DFT results

Task: estimate the DFT-PBEsol result for the (11-20) surface of In3Al2P4Sb (space group R3m) (4.1 Å film).
Answer: conduction band minimum below the vacuum level 3.73 eV

Task: estimate the DFT-PBEsol result for a neutral Fe-on-Ga antisite (Fe_Ga) in FeCo2Ga4 (space group I4/mmm, No. 139) (28-atom cell).
Answer: spin polarization P close to the Fermi level -3.37 %

Q: What does PET-OMat-S (machine-learned potential) give for CoPtNi2Al4 (space group P4mm, No. 99)?
A: The C44 is 106.2 GPa, the Poisson's ratio from the Hill-averaged bulk and shear moduli is 0.335, the isotropic aggregate VP is 5.622 km s⁻¹, the transverse elastic wave velocity in the polycrystal is 2.801 km s⁻¹ and the Debye characteristic temperature from elastic data is 402.2 K.

Q: What does PET-OMat-S (machine-learned potential) give for a neutral S vacancy (V_S) (next to 1 Cd and 3 Mg) in Mg3Cd4S4Se3 (space group P1, No. 1) (28-atom cell, from the pure elements)?
A: The defect formation enthalpy ΔHf is 3.54 eV.

Q: What does DFT-r2SCAN give for a neutral Si vacancy (V_Si) (site 3 of 4) in Sn3Si4C3 (space group P1, No. 1) (30-atom cell) (remark: doubtful: a label or description may not fit the structure that was computed)?
A: The density of electronic states g(E) within roughly 0.4 eV on either side of the Fermi level is 0.197 states/eV per atom.

Task: estimate the DFT-HSE06 result for a (11-20) slab of RbScTe2 (space group R-3m, No. 166) (6.4 Å film).
Answer: conduction band minimum below the vacuum level 2.76 eV

Task: estimate the DFT-PBEsol result for Ag4Cu5 (space group P-1, No. 2).
Answer: atomic volume 13.8 Å^3/atom

Task: estimate the HISS result for a (010) slab of ordered Mg0.25Zn0.75S (space group Cm, No. 8) (5.8 Å film).
Answer: VBM depth below vacuum 7.25 eV

Q: What does PET-OMat-S (machine-learned potential) give for ZnAlGaSeTe3 (space group P1)?
A: The formation energy per atom is -0.50 eV/atom.

Q: What does BEEF-vdW give for a neutral C interstitial in Sc8CS4 (space group R-3m) (26-atom cell, from the pure elements) (remark: doubtful: it includes the strain energy of another functional's geometry)?
A: The defect formation enthalpy ΔHf is -1.95 eV.

Q: What does PBEsol+DMFT give for Cu3Nb2O8 (space group P-1, No. 2) (remark: not the ground state)?
A: The largest lasting magnetic moment of any d shell in the paramagnetic regime is 0.907 μB and the largest instantaneous d-electron local moment is 0.970 μB.

Q: What does rVV10 give for a sheet of GaAlSe3 (space group Cmc21) (1 layer)?
A: The theoretical minimum direct band gap is 1.883 eV.

Task: estimate the DFT-r2SCAN result for Au3TaSe4 (space group P-43m).
Answer: lattice parameter a 6.079 Å

Task: estimate the PET-OMAD-S (machine-learned potential) result for Li4Si2Se3S3 (space group P1).
Answer: atomic volume 20.8 Å^3/atom

Q: What does DFT-r2SCAN give for a neutral In vacancy (V_In) in Pd4Au3In2 (space group C2/m, No. 12) (36-atom cell)?
A: The average outward relaxation of the first-neighbor shell around the defect is -0.039 Å and the maximum displacement of a host atom from its unrelaxed position is 0.130 Å.

Task: estimate the DFT-r2SCAN result for Li on the Si site (Li_Si) in Lu2Si2O7 (space group C2/m, No. 12) (1 in 6) (remark: doubtful: the cell isn't fully relaxed).
Answer: total spin magnetic moment of the cell 3 μB and largest local magnetic moment (spin contribution) 0.708 μB

Task: estimate the MACE-MPA-0 (machine-learned potential) result for Rh2Ir5Pt (space group C222, No. 21).
Answer: bulk modulus K 373 GPa

Task: estimate the DFT (LDA) result for Fe on the W site (Fe_W) (next to 4 V and 4 W) in NbVW2 (space group F-43m, No. 216) (25% Fe).
Answer: density of electronic states g(E) within roughly 0.4 eV on either side of the Fermi level 0.707 states/eV per atom

Task: estimate the r2SCAN+rVV10 result for a (11-20) slab of LaCrAs2 (space group R-3m, No. 166) (6.0 Å film).
Answer: density of electronic states g(E) within roughly 0.2 eV on either side of the Fermi level 0.508 states/eV per atom, spin polarization P close to the Fermi level 55.84 % and largest local magnetic moment (spin contribution) 3.496 μB

Task: estimate the r2SCAN+rVV10 result for a (110) slab of NiSi (space group Pmmn, No. 59) (8.8 Å film).
Answer: density of electronic states g(E) within roughly 0.2 eV on either side of the Fermi level 0.236 states/eV per atom

Q: What does DFT-r2SCAN give for Mg substituting for In (site 1 of 3) in In5Al2Sb7 (space group P1) (1 in 10)?
A: The theoretical largest spacing between adjacent energy levels near the Fermi level is 0.666 eV and the theoretical E_gap (HOMO-LUMO) is 0.000 eV.

Task: estimate the DFT-HSE06 result for O on the N site (O_N) (next to 3 Ga and 3 In) in ScInGaN3 (space group P-3m1, No. 164) (1 in 24).
Answer: theoretical largest spacing between adjacent energy levels near the Fermi level 2.341 eV and theoretical E_gap (HOMO-LUMO) 0.000 eV

Q: What does DFT (LDA) give for a (10-10) slab of RhZn2Al6 (space group P-62m, No. 189) (18.4 Å film)?
A: The WF is 4.33 eV.

Q: What does DFT-HSE06 give for Se on the Sb site (Se_Sb) (next to 4 Ga) in InGa4As2Sb3 (space group Cm, No. 8) (1 in 9)?
A: The theoretical E_gap (HOMO-LUMO) is 0.000 eV.